Simulation summary

HgSnS2 in #38 by HSE06 (remark: doubtful: it includes the strain energy of another functional's geometry) → formation energy -0.10 eV/atom
Li3PO4 in #215 by MS0 → formation energy -2.55 eV/atom [expt.: Li3PO4 (phase not stated): formation enthalpy -2095.8 kJ/mol (298.15 K)]
TiMo15 in #221 by PET-OMAD-S (machine-learned potential) → formation energy -0.05 eV/atom
Nb2W2S7Se in #156 by rev-vdW-DF2 → formation energy -1.02 eV/atom